Simulation summary

We ran HSE06 on r²SCAN geometries on an O atom (bonded to 3 Ga; 3.74 Å from the defect) at interstitial H (charge -1; as a hydroxyl; nearest metals Ga at 2.4 Å, In at 2.4 Å, Zn at 2.4 Å, In at 2.7 Å and Ga at 3.4 Å) in amorphous InGaZnO4 generated with a cooling rate of 3 K/ps (remark: such values missed their lab check; a learned potential made the glass; metals trap two of the electrons, and in HSE06 such forms are almost never as stable as charge +1; includes a lasting rearrangement of the glass) and found that its ¹⁷O C_Q is 4.93 MHz.